Computed values

In the lab, unstrained Ga1 Ge1 Mn1 (Cu2Sb type, P4/nmm) shows a = 3.963, c = 5.895 Å. PBE predicts that Ga1 Ge1 Mn1 (space group P4/nmm) (+1% (100) biaxial strain) has a lattice constant c of 5.932 Å, a density of 7.093 g/cm³, a mean distance to the nearest neighbour of 2.539 Å, a shortest distance from Ge to its first shell of neighbours of 2.529 Å, a longest distance from Ge to its first shell of neighbours of 2.793 Å and a strain normal to the (100) plane of -0.830 %.